We ran r2SCAN+U on Ag2Ni2AsO6 in C2/m and found that its density of states at the Fermi energy is 0.29 per eV per atom.

When InSnSe2 in I4mm is calculated with r2SCAN+rVV10, the avg. Bader vol. (In) is 21.6 Å^3, the avg. Bader vol. (Sn) is 23.2 Å^3 and the avg. Bader vol. (Se) is 29.0 Å^3.